- Fe₇BC₂ [Cmc2₁, no. 36]: DFT (PBE) crystal density 7.71 g/cm3, E_hull (compound itself excluded from the hull) 49 meV per atom, crystal binding energy relative to isolated atoms 5.68 eV/atom, electronic DOS g(EF) 0.78 per eV per atom